* NbTa2SbO10 (Pm, #6): LAK (remark: doubtful: it includes the strain energy of another functional's geometry) enthalpy of mixing ΔH_mix from the Pmc21 end members TaNbO5 and TaSbO5 64.17 meV/atom